Ti migration by the vacancy mechanism in fcc Ir [Fm-3m] (path: the lowest for long-range travel, on Ir's site, paired with a vacancy of Ir) was studied in GGA-PBEsol (remark: a rival form or path lies close; this method missed its lab check), where its lowest principal value of the elastic dipole difference, saddle point minus orientation-averaged ground state (positive = expansive) equals -2.3 eV, its middle eigenvalue of ΔP = P_saddle − ⟨P_ground state⟩, with ⟨ ⟩ the average over orientations (positive for lattice expansion) equals 5.7 eV and its highest principal value of the activation elastic dipole tensor (saddle point minus orientation-averaged ground state, positive for expansion) equals 20.3 eV.

Within r2SCAN meta-GGA, a Ti atom (bonded to 1 O at 2.00 Å and 6 N at 2.12 to 2.23 Å; bonded to the added O; 2.5 Å into the electrode from the electrode's outer plane that the polarization points away from) at interstitial O (2.6 Å into the electrode from the electrode's outer plane that the polarization points towards) in a stack of orthorhombic Hf0.5Zr0.5O2 between TiN(111) electrodes with 5.6 more O per nm² (remark: one small model of the interface; the oxide has a head-to-head domain wall) is found to have a topological (Bader) charge of Ti in the ground state of 1.90 e.

Within transition-state theory on rev-vdW-DF2//r²SCAN+rVV10, the reaction SiH2I2 → SiH2I* + I* at a full inhibitor layer of butanethiol (bound by BuSH → C4H9S* + ½ H2; 6.1 per nm²) on bare Cu(111) (1.48 nm² cell, gas at 10 Pa) (remark: not checked against measurements; a higher saddle may lie on the way; no saddle was found; other bonds change too; the inhibitors move aside, over an unknown barrier; the product can fall back, so it assumes a further step that takes 1 s; the products lie above the transition state; with estimated vibrations) is found to have a log10 of the net rate per site in s⁻¹ at 250 °C, ignoring competing reactions of -31.2, a log10 of the net rate per site in s⁻¹ at 400 °C, ignoring competing reactions of -27.0 and a log10 of the net rate per site in s⁻¹ at 550 °C, ignoring competing reactions of -24.2.

Within r²SCAN+rVV10, an N atom (in C7H11HfN; bonded to 2 C and Hf, and to Hf of the surface) of the adsorbed product of the step O-H* + O-Hf(C5H5)(NMe2)2* → (O)2Hf(C5H5)(NMe2)* + HNMe2 (earlier: HfCp(NMe2)3 binds at O-H and loses NMe2 as HNMe2) on hydroxylated monoclinic HfO2 (-111) facet with 2.3 terminal OH and 2.3 μ-OH groups per nm² (θ = 0.76 nm⁻²) (remark: the product may have lower forms) is found to have a nitrogen–carbon bond length of 1.47 Å, a nitrogen–hafnium bond length of 2.27 Å, a N(adsorbate)-Hf(surface) bond distance of 2.33 Å and a height above the topmost non-hydrogen atom of the adsorbate-free surface of 0.7 Å.

stepped Ru(10-15) with one Ru atom at a depth of 2.3 Å replaced by W was studied in rev-vdW-DF2 (remark: this method missed its lab check on pure metals), where its formation energy of substitutional W on the Ru site (referenced to the elemental solids) equals -0.61 eV and its ΔE_seg (this site minus the equivalent site at 3.9 Å depth) equals -0.26 eV.

the gas-phase reaction CH3CH2SH + Si(OH)3(Si(OH)3) → SiH(OH)3 + Si(OH)3(SCH2CH3) (second reactant: a molecular model of an oxygen vacancy, which is an Si-Si bond; surface modeled: silica) was studied in transition-state theory with Eckart tunneling on ωB97M-V//ωB97X-D3(BJ) (remark: not checked against measurements), where its log10 of the high-pressure-limit rate constant (cm³ molecule⁻¹ s⁻¹) at 100 °C equals -39.0, its log10 of the high-pressure-limit rate constant (cm³ molecule⁻¹ s⁻¹) at 200 °C equals -34.2, its log10 of the high-pressure-limit rate constant (cm³ molecule⁻¹ s⁻¹) at 300 °C equals -31.0 and its log10 of the high-pressure-limit rate constant (cm³ molecule⁻¹ s⁻¹) at 400 °C equals -28.7.

gaseous InH2(OEt) (name: ethoxodihydridoindium) was studied in ωB97M-V without VV10//ωB97X-D3(BJ), where its electric dipole moment equals 1.54 D.

Within RPBE, Sigma-3 (22-1)/(001)[1-10] asymmetric tilt grain boundary in face-centered cubic Rh (remark: the same calculation in r2SCAN missed its lab check) is found to have a GBE (grain boundary energy) of 1.043 J m-2.

Within PBEsol ΔSCF on r²SCAN geometries, a Si substitutional on Al (Si_Al) in corundum (Al2O3) (charge +1, atom: Al with 6 O at 1.83 to 2.00 Å, 2.6 Å from the defect) (remark: such values missed their lab check, which had only other elements) is found to have an Al 2p binding energy shift with respect to the pristine bulk of 0.50 eV.

Within r2SCAN meta-GGA, cubic GaAs [F-43m] (strained along the (100) plane normal, no lateral cell relaxation) is found to have an E_strain at tensile strain ε = 1.2% of 1.2 meV atom⁻¹, an E_strain at tensile strain ε = 3% of 7.3 meV atom⁻¹, an E_strain at tensile strain ε = 6% of 28.3 meV atom⁻¹, an E_strain at tensile strain ε = 9% of 61.9 meV atom⁻¹, an E_strain at tensile strain ε = 12% of 106.8 meV atom⁻¹ and an E_strain at tensile strain ε = 15% of 161.9 meV atom⁻¹.

Within rev-vdW-DF2, CH3N(CH)CH2CN(CH)CH3* dissociation into CH3N(CH)CCH2* and CH3NCH* on the Al/Co-terminated CoAl(110) surface (remark: this method missed its lab check) is found to have an Ea from the adsorbed reactant of 0.48 eV.

Within transition-state theory on rev-vdW-DF2//r²SCAN+rVV10, bis(ethylbenzene)molybdenum adsorbed on Si(100)-(2×1):H with one H per dimer atom (in-plane cell area 1.18 nm²) (remark: not checked against measurements; a structure isn't fully relaxed; an electron probably moves on adsorption; crowded by its periodic images) is found to have an Arrhenius activation energy of molecular desorption at 250 °C of 0.61 eV, a log10 of the rate coefficient for molecular desorption in s⁻¹ at 150 °C of 10.5, a log10 of the rate coefficient for molecular desorption in s⁻¹ at 250 °C of 11.9 and a log10 of the rate coefficient for molecular desorption in s⁻¹ at 350 °C of 12.8.

Within r2SCAN meta-GGA, oxygen interstitial (O_i) in a-In-Ga-Zn-O with In:Ga:Zn = 10:1:1 (charge 0, as a peroxide ion, with O bonded to Zn at 2.00 Å, In at 2.14 Å, and O bonded to In at 2.17 Å, In at 2.41 Å) (remark: a learned potential made the glass) is found to have an internuclear separation of the bonded O–O pair of 1.494 Å, a highest harmonic vibrational frequency of the defect atoms (host fixed) of 858 1/cm and an avg. Bader charge per atom of that O of -0.70 e.

Within r²SCAN+rVV10, pseudomorphic Rh on Au(111) is found to have a film strain from lattice mismatch, own FCC (111) reference (+ = tensile, − = compressive) of 8.2 %.

Hydrogen trapped by the zirconium vacancy in hexagonal ZrB2 [P6/mmm] (H adjacent to 1 B, relative to the defect-free crystal and gas-phase H2, pure Zr as reservoir for the removed Zr) was studied in RPBE on rescaled r²SCAN geometries (remark: not checked against measurements), where its energy of solution ΔE_sol (ZPE not included) equals 5.35 eV and its heat of solution with the ZPE correction calculated in r2SCAN equals 5.45 eV.

a single titanium atom substituted into the molybdenum lattice 4.4 Å beneath the (110) face was studied in BEEF-vdW on rescaled rev-vdW-DF2 geometries (remark: the same calculation in rev-vdW-DF2 missed its lab check on pure metals), where its formation energy of substitutional Ti on the Mo site (referenced to the elemental solids) equals -0.87 eV.

Within transition-state theory on RPBE//r²SCAN+rVV10, the reaction H* + H* → H2(g) (recombinative desorption) at two neighbouring rebonded atoms at a step's foot (Si-H and Ge-H) on otherwise clean Si(001)-(2×1) with rebonded SB step edges (in-plane supercell area 4.73 nm²) (remark: r2SCAN+rVV10 missed its lab check on barriers; a structure isn't fully relaxed; the steps were kept buckled, though a level form with spins is lower in some methods) is found to have a common logarithm of the reaction rate constant over the barrier (s⁻¹) at T = 400 °C of 1.6, a common logarithm of the reaction rate constant over the barrier (s⁻¹) at T = 600 °C of 4.3, a common logarithm of the reaction rate constant over the barrier (s⁻¹) at T = 800 °C of 6.1 and a common logarithm of the reaction rate constant over the barrier (s⁻¹) at T = 1000 °C of 7.3.

Within r2SCAN meta-GGA, a Hf substitutional on Mg (Hf_Mg) in normal spinel MgAl2O4 is found to have a r_min(Hf–O), charge state q = +1 of 1.93 Å, a Hf displacement from the ideal lattice site, charge state +1 of 0.25 Å, a r_min(Hf–O), charge state q = 0 of 1.93 Å and a Hf displacement from the ideal lattice site, charge state 0 of 0.32 Å.

Within ωB97M-V//r²SCAN+rVV10, the reaction Al* + 3 F* + HCl(g) → Al vacancy + AlF2Cl(g) + HF(g) at a top Al atom (originally bonded to 5 F) on amorphous AlF3 (1.39 nm² cell) (remark: r2SCAN+rVV10 missed its lab check on which materials etch; one site of one small amorphous model) is found to have an energy change of the overall reaction per etched atom of 4.41 eV.

the elementary step Ti(CH3)Cl2* → TiCl2* + CH3* over the Si termination of C49-TiSi2(021) indexed with a < c < b was studied in harmonic transition-state theory on r²SCAN+rVV10//rev-vdW-DF2 (remark: the same calculation in rev-vdW-DF2 missed its lab check on barriers; the surface itself rearranges), where its 200 °C forward rate constant, log10(k/s⁻¹) equals 10.4, its 300 °C forward rate constant, log10(k/s⁻¹) equals 10.9 and its 400 °C forward rate constant, log10(k/s⁻¹) equals 11.2.

gaseous Y(MeCp) (name: (methylcyclopentadienyl)yttrium) was studied in B2GP-PLYP-D3(BJ)//ωB97X-D3(BJ) (remark: not checked against measurements; a ground state's spin is unsure; spin-contaminated), where its adiabatic electron affinity Eea equals 0.28 eV.

One NH3 molecule in fluorinated silicate glass (SiOF) containing 7 at.% F (Si36F8O68 cell) was studied in PBE0-D3(BJ) on r²SCAN+rVV10 geometries (remark: not checked against measurements; the glass is a bond-switching model), where its median over 5 cells of the minimum solution energy (relative to the free gas, negative if bound) equals -0.57 eV.

One impact of a neutral 5 eV H atom on amorphous SiO2 with 1.4 free OH per nm² (incident along the normal, on a line that passes 0.34 Å from O 0.6 Å below the top and 1.46 Å from Si 1.2 Å below the top, slab at 0 K, at the moment of the greatest force on the projectile) was studied in r²SCAN+rVV10 on r²SCAN geometries (remark: not checked against measurements; one trajectory, not a mean; a learned potential made the glass), where its E_pot − E_pot(slab at rest, projectile at ∞) equals 3.73 eV.

Within GGA-PBEsol, the band of the twist of CH2 bonded to C and S (mixed with the rock of CH3 bonded to C; the higher in wavenumber of 2 such; one mode per cell) at the reacting site after the step EtSH → SEt* + H* (EtSH dissociates at a bond to H) on bare Co(0001) (0.8 nm² cell) (remark: not checked against measurements; the product may have lower forms) is found to have a per-cell infrared absorption intensity for light polarized normal to the surface of 0.0 km/mol.